Simulation summary

transition-state theory on rev-vdW-DF2//r²SCAN+rVV10 predicts that H2 adsorbed on a full inhibitor layer of CF3COOH (bound by CF3COOH + OH* → C2O2F3* + H2O; 3.4 per nm²) on amorphous SiO2 with 4.1 OH per nm² (1.45 nm² cell) (remark: r2SCAN+rVV10 missed its lab check on layers' densities and losses; one patch of a glass that a learned potential made; the slab has a lower form) has a molecular desorption activation energy from the local Arrhenius slope at 250 °C of 0.02 eV, a log10(k_des/s⁻¹) for molecular desorption at 150 °C of 12.4, a log10(k_des/s⁻¹) for molecular desorption at 250 °C of 12.5, a log10(k_des/s⁻¹) for molecular desorption at 350 °C of 12.5 and a log10(k_des/s⁻¹) for molecular desorption at 450 °C of 12.5.
transition-state theory on r²SCAN+rVV10 predicts that (cyclopentadienyl)indium adsorbed on a full inhibitor layer of aniline (bound by aniline + OH* → C6H6N* + H2O; 4.5 per nm²), less one molecule per cell, on amorphous Al2O3 with 7.2 OH per nm² (1.11 nm² cell) (remark: not checked against measurements; one patch of a glass that a learned potential made; the slab has a lower form; with estimated vibrations) has a molecular desorption activation energy from the local Arrhenius slope at 250 °C of 0.34 eV, a base-10 logarithm of the Arrhenius A factor for non-dissociative desorption in s⁻¹ at 250 °C of 16.1, a log10(k_des/s⁻¹) for molecular desorption at 150 °C of 12.0 and a log10(k_des/s⁻¹) for molecular desorption at 250 °C of 12.8.
transition-state theory on rev-vdW-DF2//r²SCAN+rVV10 gives bis(cyclopentadienyl)cobalt adsorbed on a full inhibitor layer of bis(dimethylamino)dimethylsilane (bound by SiMe2(NMe2)2 → SiC6H17N2* + ½ H2; 1.9 per nm²) on bare Ru(0001) surface (in-plane cell area 1.57 nm²) (remark: not checked against measurements; with estimated vibrations) a molecular desorption activation energy from the local Arrhenius slope at 250 °C of 0.53 eV, a log10(k_des/s⁻¹) for molecular desorption at 150 °C of 10.2, a log10(k_des/s⁻¹) for molecular desorption at 250 °C of 11.4 and a log10(k_des/s⁻¹) for molecular desorption at 350 °C of 12.2.
transition-state theory on ωB97M-V//r²SCAN+rVV10 gives H2 adsorbed on product state of O-H* + Ru(cymene)(chd) → O-Ru(cymene)(chd·H)* on amorphous Ta2O5 with 4.7 OH per nm² (in-plane cell area 1.27 nm²) (remark: not checked against measurements; one patch of a glass that a learned potential made; the slab has a lower form) a molecular desorption activation energy from the local Arrhenius slope at 250 °C of 0.06 eV, a log10(k_des/s⁻¹) for molecular desorption at 150 °C of 12.6, a log10(k_des/s⁻¹) for molecular desorption at 250 °C of 12.8, a log10(k_des/s⁻¹) for molecular desorption at 350 °C of 12.9 and a log10(k_des/s⁻¹) for molecular desorption at 450 °C of 12.9.
transition-state theory on HSE06-D3(BJ)//r²SCAN+rVV10 gives bis(ethylbenzene)molybdenum adsorbed on non-crystalline Si3N4 with areal densities of 4.3 F and 4.3 NH per square nanometre (in-plane cell area 1.16 nm²) (remark: not checked against measurements; a structure isn't fully relaxed; crowded by its periodic images; one patch of a glass that a learned potential made; the slab has a lower form) a molecular desorption activation energy from the local Arrhenius slope at 250 °C of 0.99 eV, a log10(k_des/s⁻¹) for molecular desorption at 150 °C of 6.0, a log10(k_des/s⁻¹) for molecular desorption at 250 °C of 8.3, a log10(k_des/s⁻¹) for molecular desorption at 350 °C of 9.8 and a log10(k_des/s⁻¹) for molecular desorption at 450 °C of 10.9.
transition-state theory on ωB97M-V//r²SCAN+rVV10 predicts that tetrakis(dimethylamido)hafnium adsorbed on a full inhibitor layer of (3-aminopropyl)triethoxysilane (bound by APTES + H* → SiC7H18NO2* + C2H6O; 1.7 per nm²) on a-HfO2 slab with 6.7 surface OH per nm² (in-plane cell area 1.19 nm²) (remark: not checked against measurements; one patch of a glass that a learned potential made; with estimated vibrations) has a molecular desorption activation energy from the local Arrhenius slope at 250 °C of 0.92 eV, a log10(k_des/s⁻¹) for molecular desorption at 150 °C of 8.1, a log10(k_des/s⁻¹) for molecular desorption at 250 °C of 10.2 and a log10(k_des/s⁻¹) for molecular desorption at 350 °C of 11.6.
transition-state theory on rev-vdW-DF2//r²SCAN+rVV10 predicts that HfCl4 adsorbed on a full inhibitor layer of aniline (bound by aniline → aniline*; 1.3 per nm²) on bare Ir(111) surface (in-plane cell area 1.59 nm²) (remark: not checked against measurements; with estimated vibrations) has a molecular desorption activation energy from the local Arrhenius slope at 250 °C of 2.39 eV, a log10(k_des/s⁻¹) for molecular desorption at 150 °C of -11.1, a log10(k_des/s⁻¹) for molecular desorption at 250 °C of -5.7 and a log10(k_des/s⁻¹) for molecular desorption at 350 °C of -2.0.
transition-state theory on optB88-vdW//r²SCAN+rVV10 predicts that MoCl5 adsorbed on a full inhibitor layer of trimethoxy(propyl)silane (bound by Si(nPr)(OMe)3 → SiC6H15O3* + ½ H2; 1.4 per nm²), less one molecule per cell, on bare Co(0001) surface (in-plane cell area 1.47 nm²) (remark: not checked against measurements; its electronic state is in doubt; with estimated vibrations) has a molecular desorption activation energy from the local Arrhenius slope at 400 °C of 4.14 eV, a log10(k_des/s⁻¹) for molecular desorption at 250 °C of -22.0, a log10(k_des/s⁻¹) for molecular desorption at 400 °C of -13.0 and a log10(k_des/s⁻¹) for molecular desorption at 550 °C of -7.4.
transition-state theory on r²SCAN+rVV10 gives bis(tert-butylimido)bis(dimethylamido)molybdenum adsorbed on TiN(111), with a full layer of O in the places of the next N, and H on one O in three (1.62 nm² cell) (remark: not checked against measurements) a molecular desorption activation energy from the local Arrhenius slope at 250 °C of 1.36 eV, a base-10 logarithm of the Arrhenius A factor for non-dissociative desorption in s⁻¹ at 250 °C of 20.4, a log10(k_des/s⁻¹) for molecular desorption at 150 °C of 4.2, a log10(k_des/s⁻¹) for molecular desorption at 250 °C of 7.3, a log10(k_des/s⁻¹) for molecular desorption at 350 °C of 9.4 and a log10(k_des/s⁻¹) for molecular desorption at 450 °C of 10.9.
transition-state theory on r²SCAN+rVV10 gives bis(ethylcyclopentadienyl)ruthenium adsorbed on bare Cu(100) surface (in-plane cell area 1.01 nm²) (remark: crowded by its periodic images) a molecular desorption activation energy from the local Arrhenius slope at 250 °C of 1.14 eV, a base-10 logarithm of the Arrhenius A factor for non-dissociative desorption in s⁻¹ at 250 °C of 17.1, a log10(k_des/s⁻¹) for molecular desorption at 150 °C of 3.5, a log10(k_des/s⁻¹) for molecular desorption at 250 °C of 6.1, a log10(k_des/s⁻¹) for molecular desorption at 350 °C of 7.9 and a log10(k_des/s⁻¹) for molecular desorption at 450 °C of 9.1.
transition-state theory on r²SCAN+rVV10 predicts that MoO2Br2 adsorbed on a full inhibitor layer of butanethiol (bound by BuSH → C4H9S* + ½ H2; 6.1 per nm²), less one molecule per cell, on bare W(110) surface (in-plane cell area 1.48 nm²) (remark: not checked against measurements; it binds more strongly between the inhibitors; the adsorbed precursor is ionized, so this holds only at about one per cell; the reference layer relaxed to a lower form; with estimated vibrations) has a molecular desorption activation energy from the local Arrhenius slope at 400 °C of 0.97 eV, a base-10 logarithm of the Arrhenius A factor for non-dissociative desorption in s⁻¹ at 400 °C of 17.0, a log10(k_des/s⁻¹) for molecular desorption at 250 °C of 7.6, a log10(k_des/s⁻¹) for molecular desorption at 400 °C of 9.7 and a log10(k_des/s⁻¹) for molecular desorption at 550 °C of 11.0.
transition-state theory on optB88-vdW//r²SCAN+rVV10 predicts that MoF6 adsorbed on clean (110) surface of NiAl (in-plane cell area 0.92 nm²) (remark: not checked against measurements; the adsorbed molecule has a nearly broken bond) has a molecular desorption activation energy from the local Arrhenius slope at 250 °C of 2.76 eV, a log10(k_des/s⁻¹) for molecular desorption at 150 °C of -15.8, a log10(k_des/s⁻¹) for molecular desorption at 250 °C of -9.5, a log10(k_des/s⁻¹) for molecular desorption at 350 °C of -5.3 and a log10(k_des/s⁻¹) for molecular desorption at 450 °C of -2.2.
transition-state theory on r²SCAN+rVV10 predicts that RuO4 adsorbed on silicon (100)-(2×1) surface in which every dimer carries one NH2 group and one hydrogen atom (NH2 always on the same side of the row) (in-plane cell area 1.18 nm²) (remark: not checked against measurements; a lower, reacted state exists; an electron probably moves on adsorption) has a molecular desorption activation energy from the local Arrhenius slope at 250 °C of 0.60 eV, a base-10 logarithm of the Arrhenius A factor for non-dissociative desorption in s⁻¹ at 250 °C of 14.7, a log10(k_des/s⁻¹) for molecular desorption at 150 °C of 7.4, a log10(k_des/s⁻¹) for molecular desorption at 250 °C of 8.8, a log10(k_des/s⁻¹) for molecular desorption at 350 °C of 9.7 and a log10(k_des/s⁻¹) for molecular desorption at 450 °C of 10.4.
transition-state theory on r²SCAN+rVV10 predicts that MoO2Cl2 adsorbed on a full inhibitor layer of (dimethylamino)trimethylsilane (bound by SiMe3(NMe2) → SiC5H14N* + ½ H2; 2.0 per nm²) on bare Rh(111) surface (in-plane cell area 0.99 nm²) (remark: not checked against measurements; r2SCAN+rVV10's magnetism here may be an artefact; with estimated vibrations) has a molecular desorption activation energy from the local Arrhenius slope at 400 °C of 1.99 eV, a base-10 logarithm of the Arrhenius A factor for non-dissociative desorption in s⁻¹ at 400 °C of 17.1, a log10(k_des/s⁻¹) for molecular desorption at 250 °C of -2.2, a log10(k_des/s⁻¹) for molecular desorption at 400 °C of 2.1 and a log10(k_des/s⁻¹) for molecular desorption at 550 °C of 4.8.
transition-state theory on r²SCAN+rVV10 predicts that MoO2Cl2 adsorbed on a full inhibitor layer of aniline (bound by aniline → C6H6N* + H*; 3.6 per nm²), less one molecule per cell, on unpassivated (111)-oriented CoSi2 with a terminal Si-Co-Si trilayer (in-plane cell area 1.10 nm²) (remark: not checked against measurements; with estimated vibrations) has a molecular desorption activation energy from the local Arrhenius slope at 400 °C of 2.84 eV, a base-10 logarithm of the Arrhenius A factor for non-dissociative desorption in s⁻¹ at 400 °C of 19.3, a log10(k_des/s⁻¹) for molecular desorption at 250 °C of -8.1, a log10(k_des/s⁻¹) for molecular desorption at 400 °C of -2.0 and a log10(k_des/s⁻¹) for molecular desorption at 550 °C of 1.9.
transition-state theory on optB88-vdW//r²SCAN+rVV10 predicts that MoO2Cl2 adsorbed on a full inhibitor layer of acetic acid (bound by AcOH → C2H3O2* + ½ H2; 7.2 per nm²), less one molecule per cell, on bare Pt(111) surface (in-plane cell area 1.67 nm²) (remark: not checked against measurements; with estimated vibrations) has a molecular desorption activation energy from the local Arrhenius slope at 400 °C of 0.66 eV, a log10(k_des/s⁻¹) for molecular desorption at 250 °C of 10.0, a log10(k_des/s⁻¹) for molecular desorption at 400 °C of 11.5 and a log10(k_des/s⁻¹) for molecular desorption at 550 °C of 12.4.